Crystal	Space group	System	Functional	Remark	Result
CaAuAs	P6_3mc	-	PET-OMAD-S (machine-learned potential)	-	mean atomic volume 21.8 Å³/atom
MnAgZnIn	P4mm	-2.25% uniaxial strain along [110], other dimensions held	HSE06 hybrid DFT	doubtful: it relaxed to a cell whose proportions differ from the given one's by over 8%	calculated band gap 0.00 eV
Na3WO3F3	R3	-	HSE06 hybrid DFT	-	heat of formation -2.56 eV per atom
SrCdBiF	P4/nmm	-	DSH	-	calculated smallest direct gap 1.095 eV